Computed values

[DFT (PBEsol)] Ba2Rh3Ir (space group R-3m): formation energy per atom = -0.10 eV atom⁻¹
[r2SCAN+rVV10] Pb2CdCl2F4 (space group I4/mmm): formation energy per atom = -2.23 eV atom⁻¹
[r2SCAN meta-GGA] SrLaH5 (space group C2/m): formation energy per atom = -0.67 eV atom⁻¹
[r2SCAN meta-GGA] BaAcAl6 (space group Pmm2): formation energy per atom = -0.34 eV atom⁻¹
[r2SCAN+rVV10] CuTi2TaS6 (space group R-3): formation energy per atom = -1.28 eV atom⁻¹
[r2SCAN meta-GGA] MgSO4 (space group R-3c): formation energy per atom = -2.10 eV atom⁻¹; vs lab value: MgSO4 (phase not stated): formation enthalpy = -1261.8 kJ/mol (298 K)
[r2SCAN meta-GGA] Mg3Zr (space group P-3m1): formation energy per atom = 0.01 eV atom⁻¹
[r2SCAN meta-GGA] Mg2TiTa3O12 (space group Cmm2): formation energy per atom = -3.01 eV atom⁻¹